Calculated properties

* amorphous InGaZnO4 of low density (5.53 g/cm³), In atom (with a share of the trapped electrons; neighbours O at 2.08, 2.12, 2.29 and 2.45 Å; nearest metal In at 2.75 Å; 1.55 Å from the defect) at an O vacancy (charge 0; the missing O was bonded to 2 In and 1 Ga; nearest metals In at 1.5 Å, In at 2.0 Å, Ga at 2.9 Å, Ga at 3.2 Å and In at 3.2 Å): LAK on r2SCAN geometries (remark: such values missed their lab check, which had only other elements; a learned potential made the glass; the sign means little, as η is near 1) quadrupole coupling C_Q of ¹¹⁵In -309 MHz, field-gradient asymmetry η 0.94
* amorphous In-Ga oxide (In:Ga = 1:1), In atom (bonded to 7 O; to 6 O without the defect; 3.56 Å from the defect) at an O vacancy holding one H (charge -1; as H on metal; the missing O was bonded to 3 In and 1 Ga; nearest metals Ga at 1.7 Å, In at 1.8 Å, In at 2.5 Å, Ga at 3.6 Å and Ga at 3.7 Å): HSE06 on r2SCAN geometries (remark: such values missed their lab check, which had only other elements; a learned potential made the glass; metals trap two of the electrons, and in HSE06 such forms are almost never as stable as charge +1) quadrupole coupling C_Q of ¹¹⁵In 231 MHz